According to DFT-LDA, CdZnTeSe (R3m) (remark: doubtful: the cell and its end members may not have kept one structure) has an energy of mixing from CdZnTe2 and CdZnSe2 in the R3m structure of 56.71 meV/atom.